compound; symmetry; system; functional; remark; result
GeS2 in the amorphous state; -; reaction S-S + HBr → S-Br + H-S of one molecule with one S-S bond, at one 2.06 Å bond picked as typical, with the attacked S bonded to 2 S, and the leaving S to 1 S and 1 Ge at an angle of 96° to the bond; transition-state theory on r2SCAN+rVV10; "not checked against measurements; a learned potential made the glass; no tunnelling or back reaction"; "log10 of the attempt frequency in s⁻¹ at 25 °C, including the zero-point energy factor 11.7; decadic logarithm of the rate coefficient in s⁻¹ for a molecule in the site neighbouring the bond at 400 °C 0.7; log10(r/s⁻¹) for the per-bond rate r at 400 °C and an equilibrium gas pressure of 1 bar -5.8; log10 of the attempt frequency in s⁻¹ at 400 °C, including the zero-point energy factor 11.9; decadic logarithm of the rate coefficient in s⁻¹ for a molecule in the site neighbouring the bond at 900 °C 5.5; log10(r/s⁻¹) for the per-bond rate r at 900 °C and an equilibrium gas pressure of 1 bar -0.9"
interstitial F in the subsurface of Sc-terminated ScSi(010); -; b > a > c, F at 1.7 atoms nm⁻², most stable site, depth 2.15 to 4.3 Å; BEEF-vdW on rescaled rev-vdW-DF2 geometries; the same calculation in rev-vdW-DF2 missed its lab check on pure metals; "E_abs of F (gas ref. HF − 0.5 H2, exothermic negative) -0.48 eV; energy with respect to surface-adsorbed F 1.82 eV"
a-Si3N4 surface model with 4.3 NH2 sites and 4.3 NH sites per nm²; -; etch step (*N)3SiF + HF(g) + H2O(g) → (*N)2SiF2 + *NH + H2O(g) (HF breaking the Si-N back bond, with H2O as the proton's relay), central Si with r(Si–F) = 1.61 Å and r(Si–N) = 1.74, 1.74, 1.75 Å before reaction, scissile bond 1.74 Å, A_cell = 1.16 nm²; transition-state theory on HSE06-D3(BJ)//r2SCAN+rVV10; "r2SCAN+rVV10 missed its lab check on barriers; a higher saddle may lie on the way; a lower path may exist; its edge-sharing tetrahedra may be unusually reactive; one patch of a glass that a learned potential made; one site of one small amorphous model; the surface is metastable, as it has a lower form"; "log₁₀ of the surface reaction rate constant k (s⁻¹) from the adsorbed state at 25 °C -26.2; log₁₀ of the surface reaction rate constant k (s⁻¹) from the adsorbed state at 250 °C -9.1; log₁₀ of the surface reaction rate constant k (s⁻¹) from the adsorbed state at 600 °C 0.1"
tantalum monocarbide; Fm-3m, No. 225; Os diffusion by exchange with a vacancy, substitutional on the Ta site, paired with a Ta vacancy, chemical potentials limited by the elemental phases or spontaneous vacancy formation, competing compounds neglected; PBEsol on r2SCAN geometries; "the same calculation in r2SCAN missed its lab check; diffusion in real samples may be far faster"; "activation energy for diffusion including vacancy formation in the tantalum-rich limit 7.90 eV; activation energy for diffusion including vacancy formation in the carbon-rich limit 7.47 eV"
[Zr(HPO4)2(OH)(H2O)2]- (solvent: water); -; "pentagonal bipyramidal, singlet, ligand bound by 4 phosphoryl O, protonated at phosphoryl O ×2; ligand, in any protonation state: phosphate"; B3LYP-D4/C-PCM with no outer waters; -; highest harmonic frequency 3840 cm-1
4H-SiC; P63mc; interstitial Ir, 4H polytype, charge +2, spin 1/2, about Cs symmetry, nucleus: Si with 4 C at 1.77 to 2.05 Å and 1 Ir at 2.20 Å, 2.2 Å from the atom with the most spin, mean of 2 alike; r2SCAN on HSE06 geometries; "this charge is never the stable one; sensitive to the k-mesh; the isotropic part lacks core polarization"; "A_iso(²⁹Si) -9.57 MHz; anisotropic part b of the silicon-29 hyperfine interaction (where A∥ = a + 2b) -6.94 MHz"
aminated monoclinic HfO2(001), with 3.8 bridging NH2 and 3.8 bridging OH per nm²; -; "band of the wag of NH2 bonded to two Hf (mixed with the twist of NH2 bonded to two Hf; 2 modes per cell) at the reacting site before the step N-H* + MoO2Cl2 → N-MoO2Cl* + HCl, 1.1 nm² cell"; r2SCAN+rVV10; -; band composition (share of the assigned motion) 73 %
Al3Cu2; P-3m1, No. 164; free-standing 0.99 nm diameter [10-10] nanowire, 38 atoms per unit cell, composition Al22Cu16; r2SCAN meta-GGA; "this method missed its lab check on elements' work functions; magnetic here, unlike the bulk, perhaps spuriously"; WF 4.46 eV
In-Ga-Zn oxide (amorphous, 1:2:1 metal atomic ratio); -; Zn atom (bonded to 4 O at 1.94 to 2.08 Å) (the higher in coupling of 2 such), pristine, quenched model 7; r2SCAN with semicore states; "such values missed their lab check; a learned potential made the glass; the sign means little, as η is near 1"; C_Q(⁶⁷Zn) -22.9 MHz
amorphous La2Si2O7; -; reaction Si-O + H2S → Si-SH + H-O of one molecule with one Si-O bond, at one typical bond; rev-vdW-DF2 on r2SCAN+rVV10 geometries; "barely checked against measurements; a learned potential made the glass; probably about 0.2 eV too low, to judge by coupled cluster on molecules; the search is unsure in glasses with a metal; many such bonds gave no path; a higher saddle may lie on the way; includes the molecule's move from another atom, where it may react more easily"; barrier height from the molecule's lowest-energy configuration adjacent to the bond 0.85 eV
O2 adsorbed on zinc-blende ZnS(110), with one H2S for each top Zn, a third of them split into SH and H; -; coverage 0.82 per nm², reacted: split into OH2 (with H2 from the surface, on Zn) and O (on S), 1 O-O bond opened; ωB97M-V//r2SCAN+rVV10; "not checked against measurements; other products may be lower"; reactive adsorption energy E_ads vs. gas-phase adsorbate (more negative = stronger binding) -2.83 eV
reaction Ni(CH2CHCH2)(Cp)* → Ni(Cp)* + CH2CHCH2* on Ni-terminated δ-Ni2Si(100) (axes b < a < c) precovered with 2.9 N(CH3)2 per nm²; -; slab area 1.05 × 10⁻¹⁴ cm² per cell; harmonic transition-state theory on RPBE//rev-vdW-DF2; "the layer rearranges into a higher form than its reference, and a lower one may exist; an adsorbate's ring lies on the surface, and has nearly left its metal; the surface itself rearranges; may be too fast, as any rise to the separated fragments isn't counted; the reactant is unbound in this method, so this means little"; "log10 k_fwd (s⁻¹) at 200 °C 5.2; log10 k_fwd (s⁻¹) at 300 °C 6.7; log10 k_fwd (s⁻¹) at 400 °C 7.7"
[LaF2(H2O)6]⁺(aq) = [LaF2(OH)(H2O)5](aq) + H⁺(aq); -; -; ωB97M-V/SMD//B3LYP-D4 with no outer waters and a literature proton hydration energy; "this method missed its lab check; the method's mean absolute error on like measurements is 4.1 log units"; "pK_a at 25 °C 15.8; ΔrG° at 25 °C 90.4 kJ mol⁻¹"
extra carbon atom in an interstitial position near the Al2O3/SiC(0001) boundary (4H polytype); -; 0.7 Å into the amorphous Al2O3 from interface 1, the Si face, (0001), of 4H-SiC against Al2O3, bonded to 1 C + 3 Si at charge +2, bonded to 4 Si at charge -2; HSE06 hybrid DFT; "one site in one model; the defect moves or rebonds away from this site; this method missed its lab check"; isotropic C-13 hyperfine parameter of the atom with the largest spin population, charge -1 39.8 MHz
N-covered W(110) at a coverage of 7.1 N atoms/nm², starting from the clean surface; -; reaction N(g) → N(surface), periodic surface cell, 0.85 nm² in area; rev-vdW-DF2//r2SCAN+rVV10; r2SCAN+rVV10 missed its lab check; mean differential reaction energy over the range from zero to this coverage -7.01 eV
hexagonal lanthanum(III) oxide; P-3m1, No. 164; Zr-vacancy pair (Zr_La–V_La), energetically preferred configuration in each charge state; r2SCAN meta-GGA; not checked against measurements; "minimum principal component of the elastic dipole tensor, charge state -2, Fermi level at the valence band maximum (positive for expansion) -2.3 eV; second-largest principal value of the elastic dipole tensor Pij at q = -2 with the Fermi level at the valence band edge (positive sign for expansion) 2.5 eV; maximum eigenvalue of the elastic dipole tensor Pij for q = -2 and EF = E_VBM (positive = expansive) 4.8 eV"